Calculated properties

compound, space group, theory, enthalpy of formation [eV atom⁻¹]
Na2ZrAs2, P-3m1, r2SCAN meta-GGA, -0.79
Zr5In, Cmmm, GGA-PBEsol, -0.18